{"formula": "monoclinic SrSnS2", "sg": "Cm", "case": "free carriers (electrons)", "xc": "HSE06+SOC", "thermoelectric power at 900 K and a carrier density of 1e+18 cm⁻³ [μV K⁻¹]": -489, "thermoelectric power at 900 K and a carrier density of 1e+19 cm⁻³ [μV K⁻¹]": -335, "thermoelectric power at 900 K and a carrier density of 1e+20 cm⁻³ [μV K⁻¹]": -157}
{"formula": "orthorhombic ordered Sc0.5Al0.5N", "sg": "Pmc21", "case": "mobile holes (h⁺)", "xc": "r2SCAN+SOC", "thermoelectric power at 900 K and a carrier density of 1e+18 cm⁻³ [μV K⁻¹]": 748, "thermoelectric power at 900 K and a carrier density of 1e+19 cm⁻³ [μV K⁻¹]": 550, "thermoelectric power at 900 K and a carrier density of 1e+20 cm⁻³ [μV K⁻¹]": 355, "thermoelectric power at 900 K and a carrier density of 1e+21 cm⁻³ [μV K⁻¹]": 180}
{"formula": "Sr2P2S6", "sg": "P21/c", "case": "holes", "xc": "r2SCAN+SOC", "thermoelectric power at 900 K and a carrier density of 1e+18 cm⁻³ [μV K⁻¹]": 769, "thermoelectric power at 900 K and a carrier density of 1e+19 cm⁻³ [μV K⁻¹]": 570, "thermoelectric power at 900 K and a carrier density of 1e+20 cm⁻³ [μV K⁻¹]": 372, "thermoelectric power at 900 K and a carrier density of 1e+21 cm⁻³ [μV K⁻¹]": 175}
{"formula": "tetragonal potassium azide", "case": "free carriers (electrons)", "xc": "r2SCAN+SOC", "thermoelectric power at 900 K and a carrier density of 1e+18 cm⁻³ [μV K⁻¹]": -719, "thermoelectric power at 900 K and a carrier density of 1e+19 cm⁻³ [μV K⁻¹]": -521, "thermoelectric power at 900 K and a carrier density of 1e+20 cm⁻³ [μV K⁻¹]": -328, "thermoelectric power at 900 K and a carrier density of 1e+21 cm⁻³ [μV K⁻¹]": -162}
{"formula": "orthorhombic cesium lead bromide", "case": "mobile holes (h⁺)", "xc": "HSE06+SOC", "thermoelectric power at 900 K and a carrier density of 1e+18 cm⁻³ [μV K⁻¹]": 769, "thermoelectric power at 900 K and a carrier density of 1e+19 cm⁻³ [μV K⁻¹]": 570, "thermoelectric power at 900 K and a carrier density of 1e+20 cm⁻³ [μV K⁻¹]": 372, "thermoelectric power at 900 K and a carrier density of 1e+21 cm⁻³ [μV K⁻¹]": 176}
{"formula": "monoclinic sodium tetratungstate (Na2W4O13)", "sg": "C2/m", "case": "mobile holes (h⁺)", "xc": "HSE06+SOC", "thermoelectric power at 900 K and a carrier density of 1e+18 cm⁻³ [μV K⁻¹]": 784, "thermoelectric power at 900 K and a carrier density of 1e+19 cm⁻³ [μV K⁻¹]": 586, "thermoelectric power at 900 K and a carrier density of 1e+20 cm⁻³ [μV K⁻¹]": 388, "thermoelectric power at 900 K and a carrier density of 1e+21 cm⁻³ [μV K⁻¹]": 190}
{"formula": "antifluorite Li2Te", "sg": "Fm-3m", "case": "holes", "xc": "HSE06+SOC", "thermoelectric power at 900 K and a carrier density of 1e+18 cm⁻³ [μV K⁻¹]": 667, "thermoelectric power at 900 K and a carrier density of 1e+19 cm⁻³ [μV K⁻¹]": 469, "thermoelectric power at 900 K and a carrier density of 1e+20 cm⁻³ [μV K⁻¹]": 276, "thermoelectric power at 900 K and a carrier density of 1e+21 cm⁻³ [μV K⁻¹]": 118}
{"formula": "hexagonal SrZnSn", "sg": "P63/mmc", "case": "free carriers (electrons)", "xc": "HSE06+SOC", "thermoelectric power at 900 K and a carrier density of 1e+18 cm⁻³ [μV K⁻¹]": -20, "thermoelectric power at 900 K and a carrier density of 1e+19 cm⁻³ [μV K⁻¹]": -23, "thermoelectric power at 900 K and a carrier density of 1e+20 cm⁻³ [μV K⁻¹]": -48, "thermoelectric power at 900 K and a carrier density of 1e+21 cm⁻³ [μV K⁻¹]": -125}
{"formula": "IrSbS4", "sg": "C2/m", "case": "electrons", "xc": "HSE06+SOC", "thermoelectric power at 900 K and a carrier density of 1e+18 cm⁻³ [μV K⁻¹]": -764, "thermoelectric power at 900 K and a carrier density of 1e+19 cm⁻³ [μV K⁻¹]": -566, "thermoelectric power at 900 K and a carrier density of 1e+20 cm⁻³ [μV K⁻¹]": -370, "thermoelectric power at 900 K and a carrier density of 1e+21 cm⁻³ [μV K⁻¹]": -188}
{"formula": "monoclinic AgZnInSe3", "sg": "Cm", "case": "free carriers (electrons)", "xc": "HSE06+SOC", "thermoelectric power at 900 K and a carrier density of 1e+18 cm⁻³ [μV K⁻¹]": -362, "thermoelectric power at 900 K and a carrier density of 1e+19 cm⁻³ [μV K⁻¹]": -182, "thermoelectric power at 900 K and a carrier density of 1e+20 cm⁻³ [μV K⁻¹]": -64}
{"formula": "monoclinic Si(PO4)(OH)", "sg": "C2/c", "case": "free carriers (electrons)", "xc": "HSE06+SOC", "thermoelectric power at 900 K and a carrier density of 1e+18 cm⁻³ [μV K⁻¹]": -543, "thermoelectric power at 900 K and a carrier density of 1e+19 cm⁻³ [μV K⁻¹]": -346, "thermoelectric power at 900 K and a carrier density of 1e+20 cm⁻³ [μV K⁻¹]": -162}
{"formula": "trigonal Li3PrBi2", "sg": "P-3m1", "case": "free carriers (electrons)", "xc": "r2SCAN+SOC", "remark": "The undoped crystal's own electrons and holes change the coefficient by 10 μV/K or more up to 10²¹ per cm³ at 300 K, up to 10²¹ at 600 K and up to 10²¹ at 900 K, and the second set's often at heavier doping and lower temperature too. Those values hang on the overlap, and on giving electrons and holes the same relaxation time. r2SCAN can close a real gap. In the DFT code and without spin-orbit coupling, HSE06 gives these bands no gap", "thermoelectric power at 900 K and a carrier density of 1e+18 cm⁻³ [μV K⁻¹]": -23, "thermoelectric power at 900 K and a carrier density of 1e+19 cm⁻³ [μV K⁻¹]": -24, "thermoelectric power at 900 K and a carrier density of 1e+20 cm⁻³ [μV K⁻¹]": -34, "thermoelectric power at 900 K and a carrier density of 1e+21 cm⁻³ [μV K⁻¹]": -71}
{"formula": "NiAs-type magnesium selenide", "case": "free carriers (electrons)", "xc": "r2SCAN+SOC", "thermoelectric power at 900 K and a carrier density of 1e+18 cm⁻³ [μV K⁻¹]": -619, "thermoelectric power at 900 K and a carrier density of 1e+19 cm⁻³ [μV K⁻¹]": -423, "thermoelectric power at 900 K and a carrier density of 1e+20 cm⁻³ [μV K⁻¹]": -243, "thermoelectric power at 900 K and a carrier density of 1e+21 cm⁻³ [μV K⁻¹]": -117}
{"formula": "AgAlGeSe4", "sg": "I-4", "case": "electrons", "xc": "r2SCAN+SOC", "thermoelectric power at 900 K and a carrier density of 1e+18 cm⁻³ [μV K⁻¹]": -641, "thermoelectric power at 900 K and a carrier density of 1e+19 cm⁻³ [μV K⁻¹]": -444, "thermoelectric power at 900 K and a carrier density of 1e+20 cm⁻³ [μV K⁻¹]": -258, "thermoelectric power at 900 K and a carrier density of 1e+21 cm⁻³ [μV K⁻¹]": -116}
{"formula": "orthorhombic Ba2InGaO5", "sg": "Imma", "case": "mobile holes (h⁺)", "xc": "r2SCAN+SOC", "thermoelectric power at 900 K and a carrier density of 1e+18 cm⁻³ [μV K⁻¹]": 630, "thermoelectric power at 900 K and a carrier density of 1e+19 cm⁻³ [μV K⁻¹]": 432, "thermoelectric power at 900 K and a carrier density of 1e+20 cm⁻³ [μV K⁻¹]": 234, "thermoelectric power at 900 K and a carrier density of 1e+21 cm⁻³ [μV K⁻¹]": 61}
{"formula": "trigonal TiSnGeO6", "sg": "P-31c", "case": "free carriers (electrons)", "xc": "r2SCAN+SOC", "thermoelectric power at 900 K and a carrier density of 1e+18 cm⁻³ [μV K⁻¹]": -713, "thermoelectric power at 900 K and a carrier density of 1e+19 cm⁻³ [μV K⁻¹]": -515, "thermoelectric power at 900 K and a carrier density of 1e+20 cm⁻³ [μV K⁻¹]": -320, "thermoelectric power at 900 K and a carrier density of 1e+21 cm⁻³ [μV K⁻¹]": -144}
{"formula": "orthorhombic LiBr·H2O", "sg": "Cmcm", "case": "free carriers (electrons)", "xc": "HSE06+SOC", "thermoelectric power at 900 K and a carrier density of 1e+18 cm⁻³ [μV K⁻¹]": -516, "thermoelectric power at 900 K and a carrier density of 1e+19 cm⁻³ [μV K⁻¹]": -320, "thermoelectric power at 900 K and a carrier density of 1e+20 cm⁻³ [μV K⁻¹]": -142}
{"formula": "Ga4As3N", "sg": "P-43m", "case": "holes", "xc": "r2SCAN+SOC", "remark": "The undoped crystal's own electrons and holes change the coefficient by 10 μV/K or more up to 10²¹ per cm³ at 300 K, up to 10²¹ at 600 K and up to 10²¹ at 900 K, and the second set's often at heavier doping and lower temperature too. Those values hang on the overlap, and on giving electrons and holes the same relaxation time. r2SCAN can close a real gap. HSE06 gives these bands no gap", "thermoelectric power at 900 K and a carrier density of 1e+18 cm⁻³ [μV K⁻¹]": 30, "thermoelectric power at 900 K and a carrier density of 1e+19 cm⁻³ [μV K⁻¹]": 33, "thermoelectric power at 900 K and a carrier density of 1e+20 cm⁻³ [μV K⁻¹]": 58, "thermoelectric power at 900 K and a carrier density of 1e+21 cm⁻³ [μV K⁻¹]": 130}
{"formula": "Cu2ZnSiTeS3", "sg": "Cm", "case": "electrons", "xc": "HSE06+SOC", "thermoelectric power at 900 K and a carrier density of 1e+18 cm⁻³ [μV K⁻¹]": -533, "thermoelectric power at 900 K and a carrier density of 1e+19 cm⁻³ [μV K⁻¹]": -340, "thermoelectric power at 900 K and a carrier density of 1e+20 cm⁻³ [μV K⁻¹]": -180}
{"formula": "rhombohedral holmium oxyfluoride", "case": "free carriers (electrons)", "xc": "r2SCAN+SOC", "thermoelectric power at 900 K and a carrier density of 1e+18 cm⁻³ [μV K⁻¹]": -757, "thermoelectric power at 900 K and a carrier density of 1e+19 cm⁻³ [μV K⁻¹]": -558, "thermoelectric power at 900 K and a carrier density of 1e+20 cm⁻³ [μV K⁻¹]": -360, "thermoelectric power at 900 K and a carrier density of 1e+21 cm⁻³ [μV K⁻¹]": -163}
{"formula": "monoclinic Pb2(SeO4)F2", "sg": "C2/c", "case": "mobile holes (h⁺)", "xc": "HSE06+SOC", "thermoelectric power at 900 K and a carrier density of 1e+18 cm⁻³ [μV K⁻¹]": 688, "thermoelectric power at 900 K and a carrier density of 1e+19 cm⁻³ [μV K⁻¹]": 490, "thermoelectric power at 900 K and a carrier density of 1e+20 cm⁻³ [μV K⁻¹]": 291, "thermoelectric power at 900 K and a carrier density of 1e+21 cm⁻³ [μV K⁻¹]": 101}
{"formula": "orthorhombic ordered W0.5Mo0.5O3", "sg": "Amm2", "case": "free carriers (electrons)", "xc": "HSE06+SOC", "thermoelectric power at 900 K and a carrier density of 1e+18 cm⁻³ [μV K⁻¹]": -700, "thermoelectric power at 900 K and a carrier density of 1e+19 cm⁻³ [μV K⁻¹]": -502, "thermoelectric power at 900 K and a carrier density of 1e+20 cm⁻³ [μV K⁻¹]": -307, "thermoelectric power at 900 K and a carrier density of 1e+21 cm⁻³ [μV K⁻¹]": -121}
{"formula": "monoclinic Sm4N2S3", "sg": "C2/m", "case": "mobile holes (h⁺)", "xc": "r2SCAN+SOC", "thermoelectric power at 900 K and a carrier density of 1e+18 cm⁻³ [μV K⁻¹]": 671, "thermoelectric power at 900 K and a carrier density of 1e+19 cm⁻³ [μV K⁻¹]": 474, "thermoelectric power at 900 K and a carrier density of 1e+20 cm⁻³ [μV K⁻¹]": 279, "thermoelectric power at 900 K and a carrier density of 1e+21 cm⁻³ [μV K⁻¹]": 112}
{"formula": "trigonal molybdenum sulfide selenide (MoSeS)", "sg": "P-3m1", "case": "free carriers (electrons)", "xc": "r2SCAN+SOC", "remark": "The undoped crystal's own electrons and holes change the coefficient by 10 μV/K or more up to 10¹⁹ per cm³ at 900 K, and the second set's often at heavier doping and lower temperature too. Those values hang on the gap, and on giving electrons and holes the same relaxation time. r2SCAN usually makes a gap too narrow. HSE06 gives these bands a gap of 1.29 eV", "thermoelectric power at 900 K and a carrier density of 1e+18 cm⁻³ [μV K⁻¹]": -305, "thermoelectric power at 900 K and a carrier density of 1e+19 cm⁻³ [μV K⁻¹]": -563, "thermoelectric power at 900 K and a carrier density of 1e+20 cm⁻³ [μV K⁻¹]": -389, "thermoelectric power at 900 K and a carrier density of 1e+21 cm⁻³ [μV K⁻¹]": -195}